Simulation summary

Li2Mn9GeO12 (P3m1) by r2SCAN+U → energy gain of the lowest magnetic state found (collinear or noncollinear) over the trial's own order 13.6 meV per magnetic atom, energy gain of noncollinear order at fixed geometry 17.3 meV per magnetic atom, angle between the nearest non-collinear spins 120 deg, energy gain of noncollinear order over the lowest collinear state 13.2 meV per magnetic atom, energy gain of noncoplanar order over the lowest coplanar or collinear state 0.0 meV per magnetic atom, stabilization energy of the lowest collinear or noncollinear state relative to the ferromagnet 157 meV per magnetic atom
Cr4CoAl3 (P4/mmm), (102) surface by r2SCAN → surface formation energy 2.18 J m-2
ordered Zr0.5Ti2.5Sb (P-4m2) by PBEsol → calculated band gap 0.00 eV
Sc6Ni12Cu6Ga14Ge (Pmm2) by r2SCAN → compression modulus 137 GPa
CoNi3Be4 (R3) by r2SCAN → volume 9.0 Å^3/atom
CaMgO2 (P4/nmm) by r2SCAN → enthalpy of formation -3.01 eV atom⁻¹
CoPd4B (C2/m), double counting: fixed, bands: pbesol, kelvin: 600 by PBEsol+DMFT at 600 K with a fixed double counting → magnetic-ion PDOS normalized to the total DOS at the poorer DMFT gap edge (0 when the gap is absent or determined by a wide band) 0.00 %
AgF3 (P6_122) by HSE06 → calculated band gap 2.04 eV
Ca3Rh4Sn13 (Pm-3n) by r2SCAN → G 29 GPa, Young's modulus of elasticity 78 GPa
ScSbSe2 (P2_1/m) by r2SCAN+rVV10 → volume 27.9 Å^3/atom
PdB (Pnma) by r2SCAN → magnetization M 0.00 Bohr magnetons per atom
Fe4Co3Al14 (P4/mnc) by r2SCAN → enthalpy of formation -0.29 eV atom⁻¹
IrP2 (P21/c) by r2SCAN+rVV10 → mass density 9.27 g/cm³, formation energy with respect to competing phases -144 meV atom⁻¹, E_coh 5.72 eV atom⁻¹ [observed: density = 9.25 g/cm³ (arsenopyrite, 298 K)]
Li7Nb2O9 (P-1) by r2SCAN (remark: the magnetic order is undecided) → maximum on-site magnetic moment 0.75 μB, magnetization 0.07 T, energy of the lowest non-ferromagnetic order relative to the ferromagnetic state 0.0 meV per magnetic atom
V6Sn2C (P-3m1), (21-30) surface by PBEsol → surface formation energy 1.88 J m-2
PtSiO4 (I4_1/a) by r2SCAN → calculated band gap 1.95 eV